Yttrium at the zirconium position paired with chlorine at the oxygen position in monoclinic O2Zr in P2_1/c (charge +1, spin 1/2, on the O site with 3 Zr at a mean 2.09 Å, about C1 symmetry, nucleus: Zr with 7 O at 2.04 to 2.28 Å, 2.21 Å from the atom with the most spin) was studied in PBEsol on HSE06 geometries (remark: this charge is never the stable one), where its quadrupole coupling eQVzz/h of ⁹¹Zr equals 19.4 MHz and its net spin on the atom (in its Voronoi cell) equals -0.010 electrons.